First-principles data

compound	space group	case	theory	remark	result
Ru	Fm-3m	Al_Ru at the (111) intrinsic stacking fault	PBEsol on rescaled r2SCAN geometries (VASP)	not checked against measurements; the reference site may not be converged	ΔE_seg (site adjacent to the fault plane, nearest position, negative = segregation favored) 0.318 eV; E_seg at the most stable site near the fault, negative for binding -0.080 eV
SiC	P6_3mc	C_Si substitutional defect at a (0001) double Shockley SF (DSSF) with (6,2) stacking, 4H, Zhdanov sequence towards the Si face, q = 0	r2SCAN (VASP)	not checked against measurements	segregation energy at the site closest to the fault plane (relative to the bulk cubic site, negative if bound) 0.007 eV